Relaxed structures from a DFT study of these cases:
- the Ti-N pair (Ti on Al's site and interstitial N) in CuAl2 (I4/mcm); θ phase structure, 96-site supercell
- Ti on Al's site in CuAl2 (I4/mcm); θ phase structure, 96-site supercell
- interstitial N in CuAl2 (I4/mcm); θ phase structure, 96-site supercell

They can include metastable forms, forms that only their symmetry keeps from distorting, and reference structures, such as a clean host or a free molecule. Many lattices were held, and may come from another functional. Learned potentials proposed many of the starting structures, and made any amorphous part.

A supercell with Ti in place of Al and interstitial N (63 Al, 32 Cu, 1 N and 1 Ti atoms), relaxed in r2SCAN:
97
Lattice="0 -11.9845 0 11.9845 0 0 -5.9923 -5.9923 9.5887" pbc="T T T"
Al 9.948 -11.059 0.014
Al 3.931 -11.049 0.006
Al 0.996 -10.009 0.005
Al 11.12 -8.108 0.037
Al 2.094 -6.983 0.021
Al 3.921 -5.033 0.014
Ti 9.975 -5.006 0.007
Al 0.921 -3.989 0.006
Al 6.873 -3.86 0.037
Al 10.992 -2.075 0.006
Al 4.972 -2 0.005
Al 2.036 -0.961 0.007
Al 7.998 -0.902 0.021
Cu -0.012 -12.021 1.201
Cu 5.968 -11.97 1.204
Cu 3.011 -9.012 1.204
Cu 9 -8.961 1.179
Cu 0.063 -6.038 1.225
Cu 6.02 -5.981 1.179
Cu 2.96 -3.008 1.201
Cu 8.943 -2.933 1.225
Al 3.945 -12.947 2.41
Al 9.916 -12.894 2.414
Al 2.034 -11.036 2.41
Al 8.023 -10.994 2.392
Al -0.955 -9.954 2.39
Al 5.037 -9.943 2.398
Al 0.979 -8.054 2.42
Al 6.924 -8.056 2.41
Al 3.987 -6.958 2.392
Al 9.973 -6.908 2.372
Al 2.086 -5.064 2.414
Al 8.072 -5.007 2.372
Al 5.027 -3.951 2.39
Al -0.942 -3.939 2.429
Al 0.953 -2.043 2.423
Al 6.927 -2.017 2.42
Cu 0.002 -11.976 3.603
Cu 5.996 -11.972 3.596
Cu 3.009 -8.985 3.596
Cu 9.005 -8.956 3.574
Cu 0.029 -5.994 3.612
Cu 6.024 -5.975 3.574
Cu 3.005 -2.994 3.603
Cu 8.986 -2.967 3.612
Al -0.957 -14.021 4.791
Al 5.066 -14.041 4.764
Al 2.043 -12.938 4.783
Al 8.036 -12.915 4.81
Al -2.035 -11.017 4.79
Al 3.955 -11.026 4.792
Al 0.939 -9.915 4.764
Al 6.952 -9.933 4.79
Al -0.952 -8.017 4.794
Al 5.048 -8.029 4.79
Al 2.066 -6.944 4.81
Al 8.054 -6.927 4.764
Al -2.019 -5.015 4.804
Al 3.964 -5.032 4.79
Al 0.96 -3.953 4.791
Al 6.964 -3.948 4.794
Cu -3.001 -14.975 6.002
Cu 3.001 -14.96 5.999
Cu 0.02 -11.979 5.999
Cu 5.979 -11.976 5.997
Cu -2.99 -8.972 5.973
Cu 3.005 -9.002 5.997
Cu 0.006 -5.998 6.002
Cu 6.009 -5.986 5.973
Al 0.868 -14.112 7.136
Al -0.999 -15.98 7.194
Al 5.049 -15.951 7.19
Al 6.964 -14.042 7.192
Al -2.061 -12.952 7.171
Al 4.083 -13.05 7.227
Al -3.926 -11.024 7.161
Al 1.931 -10.898 7.227
Al -0.971 -9.932 7.19
Al 5.1 -9.881 7.202
Al 0.939 -8.016 7.192
Al 6.971 -8.01 7.159
Al -2.051 -6.942 7.182
Al 3.957 -6.923 7.161
Al 2.029 -5.057 7.171
Al -3.946 -5.047 7.182
N 2.957 -12.023 8.334
Cu 3 -15.078 8.382
Cu -2.993 -15.005 8.396
Cu -0.098 -11.981 8.382
Cu 6.106 -12.024 8.392
Cu -3.024 -8.993 8.385
Cu 2.956 -8.875 8.392
Cu -0.025 -5.989 8.396
Cu 5.988 -6.02 8.385
Al 1.908 -13.073 9.531
Al 0.945 -15.942 9.579
Al -0.961 -14.036 9.579

A supercell with Ti in place of Al and interstitial N (63 Al, 32 Cu, 1 N and 1 Ti atoms), relaxed in r2SCAN:
97
Lattice="0 -11.9845 0 11.9845 0 0 -5.9923 -5.9923 9.5887" pbc="T T T"
Al 9.952 -11.019 0.006
Al 2.067 -6.959 0.002
Al 3.962 -5.029 0.006
Al 1.017 -4.065 0.035
Al 10.915 -1.979 0.035
Al 8.021 -0.929 0.002
Cu 5.989 -11.956 1.202
Cu 0.006 -11.898 1.196
Cu 3.024 -8.992 1.202
Cu 9 -8.976 1.212
Cu 0.023 -6.115 1.194
Cu 6.005 -5.98 1.212
N -0.019 -3.016 1.21
Cu 3.082 -2.99 1.196
Cu 8.866 -2.973 1.194
Al -1.153 -4.149 2.198
Al 1.037 -1.959 2.349
Al 3.967 -12.935 2.4
Al 9.854 -12.839 2.437
Al 2.045 -11.014 2.4
Al 7.986 -10.968 2.423
Al 5.03 -9.95 2.431
Al -0.951 -9.914 2.417
Al 0.994 -8.05 2.418
Al 4.013 -6.995 2.423
Al 9.963 -6.937 2.429
Al 2.142 -5.127 2.437
Al 8.043 -5.018 2.429
Al 5.067 -3.947 2.417
Al 6.93 -2.002 2.418
Al 6.889 -8.091 2.531
Cu 0.001 -12.009 3.581
Cu 5.991 -11.982 3.608
Cu 2.999 -8.99 3.608
Cu 9.002 -8.957 3.613
Cu 0.033 -5.957 3.585
Cu 6.023 -5.978 3.613
Cu 2.972 -2.996 3.581
Cu 9.024 -2.963 3.585
Al -0.954 -14.015 4.8
Al 5.052 -14.03 4.777
Al 2.075 -12.906 4.792
Al 8.05 -12.918 4.798
Al -2.023 -11.005 4.8
Al 3.98 -11.001 4.804
Al 0.95 -9.929 4.777
Al 6.954 -9.945 4.827
Al -0.934 -8.026 4.799
Al 5.036 -8.027 4.827
Al 2.063 -6.931 4.798
Al 8.056 -6.925 4.821
Al -2.014 -5.01 4.783
Al 3.976 -5.019 4.8
Al 0.966 -3.95 4.8
Al 6.954 -3.93 4.799
Cu -3.004 -14.972 5.983
Cu 3.018 -14.965 5.981
Cu 0.015 -11.963 5.981
Cu 6.014 -11.983 5.996
Cu -2.997 -8.977 6.006
Cu 2.998 -8.966 5.996
Cu 0.008 -6 5.983
Cu 6.004 -5.993 6.006
Al 0.901 -14.079 7.06
Al 3.968 -12.919 7.142
Al 2.061 -11.013 7.142
Al -0.974 -15.955 7.154
Al 5.056 -15.936 7.198
Al 6.967 -14.015 7.195
Al -2.029 -12.939 7.176
Al -3.931 -11.05 7.173
Al -0.955 -9.925 7.198
Al 6.906 -8.075 7.187
Al 0.966 -8.014 7.195
Al -2.033 -6.943 7.181
Al 3.931 -6.927 7.173
Al -3.947 -5.029 7.181
Al 2.042 -5.025 7.176
Al 4.966 -10.015 7.291
Cu -2.977 -14.977 8.379
Cu 3.011 -14.977 8.373
Cu 0.003 -11.969 8.373
Cu 5.989 -11.988 8.406
Cu -3.027 -8.981 8.403
Cu 2.993 -8.992 8.406
Cu 0.004 -5.973 8.379
Cu 6 -6.024 8.403
Al -3.869 -6.865 9.544
Al -1.995 -16.975 9.581
Al 0.951 -15.98 9.578
Al -5.001 -15.923 9.573
Al 5.067 -14.062 9.565
Al -1 -14.03 9.578
Al 1.604 -13.376 9.585
Ti 3.479 -11.502 9.569
Al 0.918 -9.914 9.565
Al -0.942 -7.997 9.573

A supercell with Ti in place of Al and interstitial N (63 Al, 32 Cu, 1 N and 1 Ti atoms), relaxed in r2SCAN:
97
Lattice="0 -11.9845 0 11.9845 0 0 -5.9923 -5.9923 9.5887" pbc="T T T"
Al 9.927 -11.03 0.018
Al 0.935 -9.947 0.008
Al 6.938 -9.947 0
Al 5.033 -8.042 0
Al 2.07 -6.961 0.005
Al 7.989 -6.992 0.032
Al 3.951 -5.054 0.018
Al 5.034 -2.062 0.008
Al 2.023 -0.974 -0.001
Al 8.019 -0.927 0.005
Cu -0.013 -12 1.198
Cu 5.972 -11.996 1.182
Cu 2.985 -9.009 1.182
Cu 8.978 -8.988 1.224
Cu 0.011 -6.018 1.211
Cu 5.993 -6.002 1.224
Cu 2.98 -3.009 1.198
Cu 8.963 -2.985 1.211
Al -0.907 -3.903 2.303
Al 3.951 -12.947 2.385
Al 9.944 -12.911 2.397
Al 8.016 -11.05 2.381
Al 2.033 -11.03 2.385
Al -0.951 -9.951 2.404
Al 4.994 -9.987 2.378
Al 6.852 -8.129 2.371
Al 0.971 -8.035 2.404
Al 3.931 -6.965 2.381
Al 10.018 -6.99 2.411
Al 2.07 -5.037 2.397
Al 7.991 -4.963 2.411
Al 5.029 -3.947 2.404
Al 0.968 -2.028 2.418
Al 6.945 -2.025 2.404
Cu 0.022 -11.983 3.608
Cu 5.993 -11.984 3.574
Cu 9.002 -9.067 3.599
Cu 2.997 -8.988 3.574
Cu 0.095 -5.992 3.606
Cu 5.914 -5.979 3.599
Cu 2.998 -2.974 3.608
Cu 8.988 -2.901 3.606
N 8.982 -5.998 3.653
Al -0.94 -14.015 4.793
Al 5.005 -13.971 4.794
Al 2.062 -12.919 4.811
Al 8.046 -12.901 4.798
Al -2.005 -11.043 4.825
Al 3.968 -11.013 4.769
Al 1.01 -9.976 4.794
Al 6.949 -9.948 4.791
Al -0.86 -8.113 4.834
Al 5.033 -8.032 4.791
Al 7.923 -7.057 4.78
Al 2.08 -6.935 4.798
Al 3.938 -5.001 4.825
Al -1.925 -4.921 4.756
Al 0.966 -3.936 4.793
Al 6.867 -3.856 4.834
Cu -2.997 -15.004 5.991
Cu 3.005 -14.944 6.016
Cu 0.037 -11.976 6.016
Cu 6.013 -11.977 5.972
Cu -2.975 -8.963 5.987
Cu 3.004 -8.968 5.972
Cu -0.023 -5.993 5.991
Cu 6.018 -5.972 5.987
Al -0.939 -15.92 7.218
Al 5.026 -15.938 7.214
Al 0.943 -14.038 7.195
Al 6.971 -14.032 7.173
Al -2.023 -12.959 7.181
Al 3.97 -12.903 7.202
Al -3.905 -11.05 7.163
Al 2.078 -11.011 7.202
Al -0.957 -9.955 7.214
Al 5.029 -9.952 7.168
Al 6.927 -8.053 7.205
Al 0.949 -8.009 7.173
Al -2.054 -6.952 7.216
Al 3.93 -6.902 7.163
Al -3.956 -5.05 7.216
Al 2.021 -5.019 7.181
Cu -2.998 -15 8.386
Cu 2.986 -14.985 8.404
Cu -0.005 -11.995 8.404
Cu 6.064 -12.025 8.362
Cu -3.017 -9.012 8.397
Cu 2.956 -8.917 8.362
Cu -0.02 -5.994 8.386
Cu 5.968 -6.013 8.397
Ti 3.906 -11.075 9.473
Al -2.042 -17.023 9.584
Al 5.037 -14.015 9.566
Al -5.077 -9.99 9.573
Al 0.965 -9.944 9.566
Al 4.991 -8.074 9.573

A supercell with Ti in place of Al and interstitial N (63 Al, 32 Cu, 1 N and 1 Ti atoms), relaxed in r2SCAN:
97
Lattice="0 -11.9845 0 11.9845 0 0 -5.9923 -5.9923 9.5887" pbc="T T T"
Al 9.998 -10.973 0.01
Al 0.938 -9.942 0.013
Al 6.956 -9.92 0.019
Al 5.018 -8.071 0.024
Al 11.035 -8.025 0.008
Al 7.908 -7.059 0.004
Al 2.013 -7.031 0.01
Al 3.847 -5.135 0.048
Al 0.876 -4.01 0.01
Al 11.014 -2.064 0.026
Al 2.025 -0.959 0.001
Al 8.11 -0.834 0.039
Cu 0.003 -11.996 1.213
Cu 5.984 -12.005 1.179
Cu 2.994 -9.024 1.203
Cu 8.99 -8.993 1.215
Cu 0.031 -6.032 1.216
Cu 5.948 -5.975 1.199
Cu 2.993 -3.019 1.187
Cu 8.939 -2.941 1.195
Al 3.945 -12.94 2.41
Al 9.944 -12.92 2.421
Al 2.042 -11.036 2.408
Al 8.025 -11.015 2.409
Al -0.955 -9.95 2.415
Al 5.039 -9.951 2.381
Al 6.912 -8.058 2.412
Al 0.975 -8.034 2.427
Al 3.949 -6.962 2.409
Al 9.962 -6.919 2.386
Al 2.048 -5.045 2.416
Al 8.07 -5.03 2.391
Al -0.988 -3.975 2.35
Al 5.041 -3.943 2.398
Al 0.929 -2.073 2.414
Al 6.946 -2.025 2.407
Cu 0.02 -11.985 3.617
Cu 5.999 -11.981 3.576
Cu 3.003 -8.985 3.593
Cu 8.998 -8.96 3.594
Cu 0.02 -5.984 3.612
Cu 6.012 -5.981 3.583
Cu 3 -2.988 3.599
Cu 8.994 -2.977 3.599
Al -0.94 -14.017 4.804
Al 5.05 -14.017 4.777
Al 2.056 -12.933 4.803
Al 8.052 -12.924 4.789
Al -2.027 -11.019 4.779
Al 3.98 -11.005 4.778
Al 0.961 -9.925 4.795
Al 6.951 -9.93 4.795
Al -0.938 -8.024 4.781
Al 5.041 -8.035 4.801
Al 2.075 -6.915 4.769
Al 8.046 -6.932 4.783
Al -2.01 -5.002 4.796
Al 3.975 -5.015 4.8
Al 0.954 -3.942 4.802
Al 6.959 -3.939 4.776
Cu -2.995 -14.965 5.99
Cu 3.016 -14.962 5.999
Cu 6.019 -11.992 5.965
Cu 0.036 -11.947 6.02
Cu -2.965 -8.965 5.997
Cu 2.976 -8.972 5.989
Cu 0.003 -6.008 6.007
Cu 6 -5.982 5.977
Al -2.13 -6.854 7.145
Al -0.968 -15.913 7.179
Al 5.049 -15.932 7.184
Al 0.944 -14.074 7.161
Al 6.96 -14.039 7.164
Al -2.045 -12.96 7.189
Al 4.018 -12.955 7.199
Al 2.157 -11.09 7.165
Al -3.942 -11.043 7.173
Al 5.032 -9.993 7.201
Al 6.895 -8.042 7.153
Al 1.046 -7.926 7.226
Al 3.953 -6.917 7.176
Al -4.004 -4.986 7.179
Al 2.043 -5.019 7.187
Al -1.062 -10.053 7.252
Cu -2.999 -15.005 8.391
Cu 3.007 -14.987 8.39
Cu -0.039 -12.092 8.391
Cu 6.045 -12.035 8.371
Cu -3.121 -9.001 8.389
N 0.015 -9.001 8.397
Cu 3.061 -8.939 8.375
Cu 5.985 -6.002 8.393
Cu -0.006 -5.903 8.387
Al -1.068 -7.943 9.535
Al -2.05 -17.028 9.58
Ti 3.837 -11.153 9.562
Al 1.062 -10.064 9.558
